Compound; Space group; Case; Theory; Cleavage energy [J/m²]
InGa3Se4; P2_1/m; 2D sheet, 3 layers; PET-OMAD-S+D3(BJ) (machine-learned potential); 0.50